First-principles data

r2SCAN with semicore states gives a Zn atom (bonded to 4 O at 1.92 to 1.99 Å) (the lower in coupling of 2 such) in InGaZnO₄ in a low-density amorphous state at 5.53 g/cm³ (defect-free, quenched sample 6) (remark: such values missed their lab check; a learned potential made the glass) a nuclear quadrupole coupling constant C_Q of ⁶⁷Zn of -16.5 MHz.